{"formula": "MgZrTi2C", "sg": "P4/mmm, #123", "xc": "DFT (r2SCAN)", "magnitude of the Zr quadrupole coupling constant [MHz]": 85.1, "highest-frequency Zr NQR line [MHz]": 25.5, "Ti-site V_zz [×10²¹ V/m²]": -11.4, "EFG asymmetry (Ti)": 0.04, "magnitude of the Ti quadrupole coupling constant [MHz]": 68.0, "highest-frequency Ti NQR line [MHz]": 14.6}
{"formula": "Ti2NbGa2", "sg": "P4/mbm, #127", "xc": "DFT (r2SCAN)", "magnitude of the Nb quadrupole coupling constant [MHz]": 35.6, "highest-frequency Nb NQR line [MHz]": 5.94, "Ga-site V_zz [×10²¹ V/m²]": 4.96, "EFG asymmetry (Ga)": 0.95, "magnitude of the Ga quadrupole coupling constant [MHz]": 20.5, "highest-frequency Ga NQR line [MHz]": 11.7}
{"formula": "Cr2NiPt6", "sg": "Fmmm", "xc": "DFT (r2SCAN)", "magnitude of the Ni quadrupole coupling constant [MHz]": 20.7, "highest-frequency Ni NQR line [MHz]": 11.0}
{"formula": "CsSnBrCl2", "sg": "I4/mcm, #140", "xc": "r²SCAN+rVV10", "magnitude of the Cl quadrupole coupling constant [MHz]": 19.0, "highest-frequency Cl NQR line [MHz]": 9.49}
{"formula": "ZrReSi", "sg": "P-62m, #189", "xc": "DFT (r2SCAN)", "magnitude of the Re quadrupole coupling constant [MHz]": 932, "highest-frequency Re NQR line [MHz]": 279}
{"formula": "MgNiPdZn", "sg": "I-4m2, #119", "xc": "DFT (r2SCAN)", "magnitude of the Ni quadrupole coupling constant [MHz]": 9.42, "highest-frequency Ni NQR line [MHz]": 4.71, "Pd-site V_zz [×10²¹ V/m²]": 4.49, "EFG asymmetry (Pd)": 0.00, "magnitude of the Pd quadrupole coupling constant [MHz]": 71.6, "highest-frequency Pd NQR line [MHz]": 21.5}
{"formula": "Fr3Ca2I2Cl5", "sg": "I4/mmm", "xc": "r²SCAN+rVV10", "magnitude of the I quadrupole coupling constant [MHz]": 132, "highest-frequency I NQR line [MHz]": 39.7}
{"formula": "LaMgNiFeO6", "sg": "Pc", "xc": "r²SCAN+U", "magnitude of the Mg quadrupole coupling constant [MHz]": 3.50, "highest-frequency Mg NQR line [MHz]": 1.03, "Ni-site V_zz [×10²¹ V/m²]": -0.89, "EFG asymmetry (Ni)": 0.23, "magnitude of the Ni quadrupole coupling constant [MHz]": 3.50, "highest-frequency Ni NQR line [MHz]": 1.77}
{"formula": "TiCu2Zn3", "sg": "P63/mmc", "xc": "DFT (r2SCAN)", "magnitude of the Cu quadrupole coupling constant [MHz]": 8.88, "highest-frequency Cu NQR line [MHz]": 4.44}
{"formula": "Zr3NiRu2Ga3", "sg": "P-62m, #189", "xc": "DFT (r2SCAN)", "magnitude of the Ni quadrupole coupling constant [MHz]": 15.5, "highest-frequency Ni NQR line [MHz]": 7.73, "Ru-site V_zz [×10²¹ V/m²]": 9.85, "EFG asymmetry (Ru)": 0.00, "magnitude of the Ru quadrupole coupling constant [MHz]": 110, "highest-frequency Ru NQR line [MHz]": 32.9}
{"formula": "RbBS2", "sg": "R-3c, #167", "xc": "r²SCAN+rVV10", "magnitude of the B quadrupole coupling constant [MHz]": 2.31, "highest-frequency B NQR line [MHz]": 1.18}
{"formula": "PrCo4B4", "sg": "P4_2/n, #86", "xc": "DFT (r2SCAN)", "magnitude of the B quadrupole coupling constant [MHz]": 1.15, "highest-frequency B NQR line [MHz]": 0.601}